First-principles data

1. MgO6Ru2(100) (P42/mnm, #136), terminated by 2 O, with O beneath, from the bulk band edges: r2SCAN ionisation energy 6.49 eV
2. BaBiFMg(100) (P4/nmm, #129), BaBiFMg-terminated, with BaBiFMg beneath, from the bulk band edges: HSE06 ionisation energy 3.70 eV
3. Ga2GeS(110) (I-42d, #122), Ga2GeS-terminated, with Ga2GeS beneath, from the bulk band edges: HSE06 ionisation energy 5.36 eV
4. Rb2Se3(110) (Cmc21, #36), Rb-terminated, with Se and Se beneath, from the bulk band edges: r2SCAN+rVV10 ionisation energy 4.08 eV
5. LaNb3O9(10-2) (P21/m, #11), terminated by 2 O, with 2 O and LaO beneath, from the bulk band edges: HSE06 ionisation energy 8.41 eV
6. Ca2ClFeO3(101) (P4/nmm, #129), O-terminated, with Fe beneath, from the bulk band edges: HSE06 ionisation energy 6.07 eV
7. O4PbZr(112) (I41/a, #88), terminated by 2 O, with O beneath, from the bulk band edges: HSE06 ionisation energy 8.01 eV
8. CuGaSeTe(010) (Cc, #9), GaTeSe-terminated, with Cu beneath, from the bulk band edges: r2SCAN+rVV10 ionisation energy 4.91 eV